Simulation summary

## zinc-blende GaAs in F4̄3m, no. 216, nearest-neighbor B_Ga–As_Ga pair, ground-state configuration in each charge state
HSE06 results
lowest principal value of the elastic dipole tensor for q = +1, E_F = E_VBM (positive = expansive): -9.3 eV
intermediate principal double-force moment of the defect (elastic dipole, positive = expansive), charge +1, Fermi level at the top of the valence band: -7.9 eV
largest principal value of the elastic dipole tensor in charge state +1 with the Fermi level at the VBM (positive for lattice expansion): -2.8 eV